clean α-Al2O3(1-102) surface, surface Al atom (bonded to 5 O, and to O of the adsorbate; 0.1 Å below the adsorbate-free surface's top heavy atom; one of 2 alike) beside intact adsorbed acetic acid, coverage 0.82 per nm² by HSE06 ΔSCF on r2SCAN+rVV10 geometries (remark: at best metastable, as a reacted form is lower) -> XPS chemical shift of Al 2p3/2 from the substrate component 0.02 eV
wurtzite GaN (P63mc), Fe on Ga's site next to interstitial F, charge -1, spin 5/2, about Cs symmetry, nucleus: N with 3 Ga at 1.90 to 1.99 Å and 1 Fe at 2.04 Å, 2.04 Å from the atom with the most spin, mean of 2 alike by HSE06 -> isotropic ¹⁴N hfcc 5.72 MHz, nitrogen-14 anisotropic hyperfine parameter (A∥ − a)/2 1.35 MHz, ¹⁴N NQCC -1.00 MHz, η 0.73, Voronoi spin population of the atom 0.156 electrons, net s-electron spin within the atom's projector augmented-wave sphere 0.011 electrons